Compound; Case; Theory; Result
third intermediate in the aqueous oxidation of the Ge-Si bond of Ge(SiH3)2(OH)-SiH3 (a cluster model of SiGe) by H2O2 with F⁻; "3 further explicit waters, etchant at 1 mol/L, its parts already together, multistep oxidation; at this point: with the bond broken and nothing in its place"; B3LYP-D4/C-PCM; Ge-Si distance (bond to the leaving group) 4.523 Å
TS2 of the aqueous GeH3-SiH3 + H2O reaction assisted by NH3 (Ge–Si cleavage, cluster model of SiGe); "3 further explicit waters, etchant at 1 mol/L, direct path with no adduct; at this point: H transfer"; B3LYP-D4/C-PCM; "Ge-Si distance (bond to the leaving group) 4.203 Å; magnitude of the imaginary frequency 1140 cm-1"
the first intermediate in the aqueous oxidation of the Ge-Si bond of Ge(SiH3)2(OH)-SiH3 (a cluster model of SiGe) by H2O2 with F⁻; "3 further explicit waters, etchant at 1 mol/L, its parts already together, multistep oxidation; at this point: with the bond whole"; B3LYP-D4/C-PCM; Ge-Si distance (bond to the leaving group) 2.690 Å